Simulation summary

## HfNbGe [I4/mmm]
DFT (r2SCAN) results
heat of formation: -0.69 eV per atom

## Ba3(BO3)(PO4) [P63mc, #186]
hybrid DFT (HSE06) results
calculated band gap: 5.00 eV